| crystal | symmetry | system | theory | remark | on-site IFC along the stiffest principal axis (rest of the lattice fixed) [eV/Å²] | on-site force constant along the intermediate principal axis (all other atoms fixed) [eV/Å²] | smallest eigenvalue of the on-site force-constant matrix with all other atoms held fixed [eV/Å²] |
|---|---|---|---|---|---|---|---|
| monoclinic HfO$_{2}$ | No. 14 | F$_\text{O}$-N$_\text{i}$ complex, charge 0, at a 3-fold site of O, C1 symmetry, atom: the defect's N, with 1 O and 3 Hf as neighbours | DFT-r2SCAN | - | 31.2 | 19.1 | 11.2 |
| α-quartz SiO$_{2}$ | - | Si$_\text{i}$, charge +2, C1 symmetry, atom: the defect's Si, with 2 O as neighbours | DFT-r2SCAN | further local modes may be missing | 33.7 | 11.1 | 2.82 |
| diamond cubic Si | No. 227 | C$_\text{Si}$-Zn$_\text{Si}$ complex, charge 0, C3v symmetry, atom: the defect's C, with 3 Si and 1 Zn as neighbours | DFT-r2SCAN | a nearby empty level may soften the modes too much; another spin is lower in r2SCAN | 15.8 | 15.4 | 11.1 |
| 4H-SiC | No. 186 | F$_\text{C}$-N$_\text{C}$ complex, 4H polytype, charge 0, C1 symmetry, atom: the defect's F, with 2 Si as neighbours | DFT-r2SCAN | - | 27.1 | 10.4 | 4.63 |
| β-Si3N4 | P63/m | interstitial C, charge +4, Cs symmetry, atom: the defect's C, with 3 N and 2 Si as neighbours | DFT-r2SCAN | - | 64.8 | 63.2 | 23.4 |